Calculated properties

NbSi2 [P6222, #180], O(i) center, under 1 bar each of H2O and H2, if no compound forms / r2SCAN+rVV10 on rescaled r2SCAN geometries (remark: not checked against measurements) / common logarithm of the equilibrium O-to-host atom ratio in solid solution at 100 °C: -26.7 / common logarithm of the equilibrium O-to-host atom ratio in solid solution at 400 °C: -15.8 / common logarithm of the equilibrium O-to-host atom ratio in solid solution at 800 °C: -10.6